ωB97X-D3(BJ) run on vapor-phase ligand metathesis of SnCl4 with AlI3 giving SnCl3I and AlClI2 finished: molar reaction entropy ΔrS at T = 298 K and p = 1 bar = 21.0 J/(mol K), ΣZPE(products) − ΣZPE(reactants) = 0.0 kJ/mol
RPA@PBEsol//r2SCAN+rVV10 run on HNMe2 adsorbed on a free monolayer of MoS2, coverage 0.72 per nm², intact (remark: not checked against measurements) finished: adsorption energy (negative if bound) = -0.27 eV
DLPNO-CCSD(T)/CBS//B3LYP-D4 plus ωB97M-V/SMD solvation run on the aqueous cleavage of the Si-H bond of Si(OSiH3)(SiH3)(OH)-H (a cluster model of silicon with oxygen) by F⁻, 3 further explicit waters, etchant at 1 mol/L, associative path (remark: this method missed its lab check; the change with temperature is unreliable) finished: log10 of the pseudo-first-order Eyring rate constant per bond in s⁻¹ at 80 °C and 1 mol/L etchant = -0.3
HSE06 on r2SCAN geometries run on a-Ga2O3, O atom (bonded to 3 Ga; 3.23 Å from the defect) at interstitial H (charge +1; as a hydroxyl; nearest metals Ga at 2.4 Å, Ga at 2.5 Å, Ga at 2.7 Å, Ga at 3.1 Å and Ga at 3.3 Å) (remark: such values missed their lab check; a learned potential made the glass; includes a lasting rearrangement of the glass) finished: nuclear quadrupole coupling constant C_Q of ¹⁷O = 6.00 MHz
HSE06 on r2SCAN geometries run on amorphous Ga-Zn-O with Ga:Zn = 1:2, H atom (of a hydroxyl; nearest O at 1.008 and 1.64 Å; its O has Ga at 1.89 Å (which has 4 O), Ga at 2.05 Å (5 O)) at interstitial H (charge -1; as a hydroxyl; nearest metals Ga at 2.3 Å, Ga at 2.5 Å, Ga at 2.6 Å, Zn at 3.1 Å and Zn at 3.1 Å) (remark: such values missed their lab check, which had only other elements; a learned potential made the glass; metals trap two of the electrons, and in HSE06 such forms are almost never as stable as charge +1) finished: ²H quadrupole coupling constant C_Q = 0.178 MHz, quadrupolar asymmetry parameter ηQ = 0.10
r²SCAN run on RuAl in Pm-3m, free-standing 1.52 nm diameter [110] nanowire, 58 atoms per repeat, as Al29Ru29 (remark: magnetic here, unlike the bulk, perhaps spuriously; functionals differ widely on its moments) finished: N(EF) = 0.635 states/(eV atom)
G0W0 from r2SCAN + r2SCAN relaxation energies run on sinoite (disilicon dinitride oxide), point defect As_O (remark: an unsure finite-size correction; the host's gap may be too narrow; not converged with the cell's size; not checked against measurements) finished: (+3/+2) thermodynamic transition level above the valence band edge = 0.94 eV, (+2/+1) thermodynamic transition level above the valence band edge = 1.05 eV
r2SCAN on r2SCAN+rVV10 geometries run on HfO2 (amorphous, 6.7 surface OH per nm²), surface Hf atom (bonded to 6 O, and to O of the adsorbate; 3.1 Å below the adsorbate-free surface's top heavy atom) beside reacted hexafluoroacetylacetone (enol) (split into C5HF6O2 (on Hf) and H (on O)), coverage 0.84 per nm² (remark: one small patch, and a learned potential made the glass; other products may be lower) finished: Hf Bader charge (ground state) = 2.68 e, atoms-in-molecules (AIM) charge on Hf with the core vacancy present and its charge counted = 2.83 e